Task: estimate the HSEsol result for RbZnI$_{3}$ (space group C2/m, no. 12).
Answer: average electron effective mass 0.34 m0

Task: estimate the r²SCAN result for GaAl3As2Sb2 (space group Pm).
Answer: average electron effective mass 0.18 m0

Q: What does HISS+SOC give for ordered Cs$_{0.2}$Rb$_{0.8}$I (space group Immm, no. 71)?
A: The average electron effective mass is 0.35 m0.

Task: estimate the GGA-PBEsol result for ScAlInGaO6 (space group R3).
Answer: average electron effective mass 0.34 m0

Q: What does r²SCAN give for ordered AlP$_{0.4}$As$_{0.2}$Sb$_{0.4}$ (space group Imm2, no. 44)?
A: The average electron effective mass is 0.34 m0.

Task: estimate the r²SCAN result for Hf$_{2}$Ni$_{2}$GaBi (space group I$\bar{4}$2d, no. 122).
Answer: average electron effective mass 0.56 m0

Task: estimate the HSE06+D3(BJ) result for CaThI$_{6}$ (space group C2/m, no. 12).
Answer: average electron effective mass 0.76 m0

Task: estimate the GGA-PBEsol result for magnesium indium telluride (space group Ama2, no. 40).
Answer: average electron effective mass 0.10 m0

Task: estimate the GGA-PBEsol result for Hg$_{3}$Te$_{2}$S (space group C2, no. 5).
Answer: average electron effective mass 0.59 m0

Task: estimate the LDA (VWN) result for Ca$_{2}$ScTaO$_{6}$ (space group Fm$\bar{3}$m, no. 225).
Answer: average electron effective mass 0.53 m0

Task: estimate the rev-vdW-DF2 result for In2Te5 (space group Cmc21).
Answer: average electron effective mass 0.23 m0

Q: What does HSE06 give for Sn$_{2}$PtSe$_{6}$ (space group R$\bar{3}$, no. 148)?
A: The average electron effective mass is 0.76 m0.